rev-vdW-DF2 predicts that the reaction AlHI* → AlI* + H* on Al/Ni-terminated NiAl(110) has an Al–H distance in the transition state, breaking bond of 2.42 Å, a ν_imag of the transition state (magnitude, slab frozen) of 325 cm^-1, a net QTAIM charge on the adsorbate in the transition state of 0.36 e and a zero-point energy correction to the forward activation energy of -0.05 eV.